First-principles data

* gallium-doped cubic ZnS (space group F-43m), 6.25% Zn-site substitution, 1.6×10²¹ cm⁻³, periodic dopants in charge state q = 0, undoped lattice parameters from r2SCAN, w/o SOC: HSE06 on r²SCAN geometries (remark: not checked against measurements) mean energy of the minority-spin Ga s level in the conduction band (above the valence band edge) 3.87 eV, bottom of the minority-spin Ga s level in the conduction band (above the valence band edge) 3.76 eV, top of the minority-spin Ga s level in the conduction band (above the valence band edge) 3.90 eV, filling of the minority-spin Ga s level in the conduction band 0.0 %, share on Ga of the minority-spin Ga s level in the conduction band 38 %